Simulation summary

Task: estimate the r²SCAN+SOC result for a two-dimensional crystal of Hf2TaSe6 (C2/m, no. 12) (1 layer) (remark: doubtful: it includes the strain energy of another functional's geometry).
Answer: formation energy -1.29 eV per atom

Q: What does PET-OMat-S (machine-learned potential) give for Ag substituting for Cd (next to 1 Se and 3 Te) in Cd2Hg2SeTe3 (Pm) (1 in 8)?
A: The substitution energy is 1.03 eV.

Q: What does r2SCAN meta-GGA give for a neutral Ca vacancy defect in CaMg2Pt (Pnma, no. 62) (32-atom cell, from the pure elements)?
A: The formation energy is 2.17 eV.

Q: What does DFT (PBEsol) give for Zr substituting for V in V2MoIr (Fm-3m) (1 in 16)?
A: The substitution energy is 0.23 eV.

Task: estimate the DFT (PBEsol) result for BaPtZn (P6_3/mmc, no. 194).
Answer: lowest optical phonon at the zone centre (negative if imaginary) 49.20 cm⁻¹

Q: What does r²SCAN-L give for Pt3Se4Te2 (R3, no. 146)?
A: The density of states within about 0.4 eV of the Fermi level is 0.308 states/eV per atom.

Q: What does HSE06 hybrid DFT give for a Be substitutional on Si (site 4 of 8) in 24R-SiC (R3m, no. 160) (12.5% Be) (remark: doubtful)?
A: The net spin moment of the cell is 0.497 μB and the largest spin moment on one atom is 0.120 μB.

Task: estimate the DFT (PBEsol) result for Zn substituting for Ag in BaMg2AgIn (I4mm) (11.1% Zn) (remark: doubtful: it relaxed to a cell whose proportions differ from the given one's by over 8%).
Answer: density of states within about 0.4 eV of the Fermi level 0.701 states/eV per atom

Q: What does DFT (PBEsol) give for a (010) slab of Sc4N2Se3 (C2/m, no. 12) (5.5 Å film)?
A: The electron affinity is 3.78 eV.

Q: What does HSE06 hybrid DFT give for a neutral Se vacancy defect (site 3 of 3) in Cd5HgSSe5 (R3, no. 146) (24-atom cell, from the pure elements) (remark: doubtful: it includes the strain energy of another functional's geometry)?
A: The formation energy is 2.57 eV.

Q: What does PBEsol+DMFT give for a (001) slab of Mg4Co (C2/c, no. 15) (7.8 Å film)?
A: The largest lasting moment of a d shell in the paramagnet is 0.442 μB, the largest instantaneous moment of a d shell is 1.343 μB and the mass enhancement of the quasiparticles is 1.538.

Task: estimate the r²SCAN+SOC result for a (11-20) slab of Zr4C2SbS (P-6m2, no. 187) (6.8 Å film).
Answer: work function 3.58 eV

Task: estimate the PET-OMat-S (machine-learned potential) result for Ti2Al3 (P4/m, no. 83).
Answer: volume 16.1 Å³ per atom

Task: estimate the r²SCAN+rVV10 result for NbCr (Pm-3m, no. 221).
Answer: formation energy 0.18 eV per atom

Task: estimate the DFT-LDA result for a neutral Si vacancy defect (site 1 of 8) in Zr2Ti5NiSi8 (Pm, no. 6) (32-atom cell, from the pure elements) (remark: doubtful: it includes the strain energy of another functional's geometry).
Answer: formation energy 2.21 eV

Q: What does HISS give for a (11-20) slab of Mg2NiO3 (P-3m1, no. 164) (8.9 Å film)?
A: The calculated band gap is 3.55 eV.

Q: What does r²SCAN+SOC give for a (100) slab of SrPd2Sb (Pnma, no. 62) (11.6 Å film)?
A: The work function is 4.15 eV.

Task: estimate the rev-vdW-DF2 result for Hf2Zr2S7Se (Cm, no. 8) (remark: doubtful).
Answer: mean electron effective mass 0.56 electron masses

Q: What does r²SCAN+SOC give for the (110) surface of PtGaAl4 (I41/amd) (8.4 Å film)?
A: The surface energy is 1.36 J/m².

Task: estimate the DD-r²SCANH result for a neutral Ba vacancy defect (9-fold site) in Ba2MgP2 (Cmc2_1, no. 36) (30-atom cell) (remark: doubtful: the moment doesn't fit the electron count, so bands are partly filled on this k-mesh).
Answer: calculated widest gap near the Fermi level 1.300 eV, calculated gap between filled and empty levels 0.000 eV, net spin moment of the cell 1 μB and largest spin moment on one atom 0.295 μB

Task: estimate the HSEsol result for a neutral Ga vacancy defect (site 1 of 2) in InGa2Al4N7 (R3m, no. 160) (42-atom cell) (remark: doubtful).
Answer: calculated widest gap near the Fermi level 0.735 eV

Q: What does HSE06 hybrid DFT give for AlGaSbAs (Cmmm, no. 65)?
A: The density is 4.453 g/cm³, the mean distance to the nearest neighbour is 2.519 Å, the lattice constant a is 10.02 Å, the lattice constant b is 10.41 Å, the lattice constant c is 4.193 Å and the mean distance from Al to its 4 nearest neighbours is 2.554 Å.

Q: What does DFT (PBEsol) give for ordered Sn0.5Si0.3Ge0.2 (Cm, no. 8)?
A: The volume is 27.4 Å³ per atom.

Task: estimate the AM05 result for an O substitutional on F in Fr2NaTlF6 (Fm-3m, no. 225) (16.7% O).
Answer: net spin moment of the cell 1 μB and largest spin moment on one atom 0.767 μB